Q: What does r2SCAN meta-GGA give for the (0 1 0) surface of Ba$_{2}$TiS$_{3}$Se in Immm (9.8 Å film)?
A: The mean distance to the nearest neighbour is 2.624 Å, the distance between the film's outermost nuclei is 8.393 Å and the shortest distance between two atoms is 2.377 Å.

Q: What does r2SCAN meta-GGA give for the (100) surface of CaRuBN in P4/nmm (3.6 Å film)?
A: The mean distance to the nearest neighbour is 1.780 Å, the distance between the film's outermost nuclei is 1.783 Å and the shortest distance between two atoms is 1.367 Å.

Task: estimate the r2SCAN meta-GGA result for the (10-11) surface of V2Mo3 in R-3m (10.8 Å film).
Answer: mean distance to the nearest neighbour 2.559 Å, distance between the film's outermost nuclei 9.747 Å and shortest distance between two atoms 2.466 Å

Task: estimate the r2SCAN meta-GGA result for the (10$\bar{1}$0) surface of V$_{2}$Fe$_{3}$Si in P6$_{3}$/mmc (4.0 Å film) (remark: doubtful).
Answer: mean distance to the nearest neighbour 2.293 Å, distance between the film's outermost nuclei 3.250 Å and shortest distance between two atoms 2.224 Å

Task: estimate the HSE06 hybrid DFT result for the (100) surface of Cu2SiSe3 in Cmc21 (17.2 Å film).
Answer: mean distance to the nearest neighbour 2.307 Å, distance between the film's outermost nuclei 15.55 Å and shortest distance between two atoms 2.226 Å

Q: What does r2SCAN meta-GGA give for the (001) surface of TiTaGe in I4/mmm (7.1 Å film)?
A: The mean distance to the nearest neighbour is 2.687 Å, the distance between the film's outermost nuclei is 4.471 Å and the shortest distance between two atoms is 2.684 Å.

Task: estimate the r2SCAN meta-GGA result for the (1 0 0) surface of WRuNi$_{2}$ in I$\bar{4}$m2 (5.5 Å film).
Answer: mean distance to the nearest neighbour 2.505 Å, distance between the film's outermost nuclei 3.843 Å and shortest distance between two atoms 2.462 Å

Q: What does HSE06 hybrid DFT give for the (0 1 0) surface of InAl$_{2}$Sb$_{3}$ in Cc (20.0 Å film)?
A: The mean distance to the nearest neighbour is 2.688 Å, the distance between the film's outermost nuclei is 18.28 Å and the shortest distance between two atoms is 2.634 Å.

Task: estimate the HSE06 hybrid DFT result for the (0 1 0) surface of CdHg$_{4}$ZnS$_{6}$ in Cm (6.1 Å film).
Answer: mean distance to the nearest neighbour 2.431 Å, distance between the film's outermost nuclei 4.452 Å and shortest distance between two atoms 2.370 Å

Q: What does r2SCAN meta-GGA give for the (10-10) surface of Au2SnSb in R-3m (11.7 Å film)?
A: The mean distance to the nearest neighbour is 2.755 Å, the distance between the film's outermost nuclei is 11.79 Å and the shortest distance between two atoms is 2.656 Å.

Task: estimate the HSE06 hybrid DFT result for the (1 0 0) surface of InGa$_{4}$As$_{4}$Sb in Imm2 (8.3 Å film).
Answer: mean distance to the nearest neighbour 2.489 Å, distance between the film's outermost nuclei 6.922 Å and shortest distance between two atoms 2.425 Å

Q: What does r2SCAN meta-GGA give for the (11$\bar{2}$0) surface of SrPtSb in P$\bar{6}$m2 (9.0 Å film)?
A: The mean distance to the nearest neighbour is 2.788 Å, the distance between the film's outermost nuclei is 7.413 Å and the shortest distance between two atoms is 2.562 Å.